DFT results

| Crystal | Symmetry | System | Method | Net p spin on the atom (in its PAW sphere) [electrons] |
|---|---|---|---|---|
| monoclinic HfO2 | P21/c | Cr on Hf's site, charge -2, spin 2, about C1 symmetry, nucleus: O with 2 Hf at 1.95 to 1.96 Å, 2.61 Å from the atom with the most spin | hybrid DFT (HSE06) | 0.011 |